Gold dissolved at low concentration in Hf<sub>3</sub>BN<sub>2</sub> in Immm, no. 71 was studied in r²SCAN, where its heat of solution of Au equals 2.91 eV, its heat of solution of Au at saturation equals 3.98 eV and its change of volume by one atom of Au equals 14.2 Å³.

In<sub>4</sub>SbSe<sub>3</sub> in I4/mmm, no. 139 was studied in r2SCAN+rVV10, where its energy of the cheapest swap of two unlike atoms equals 1.17 eV.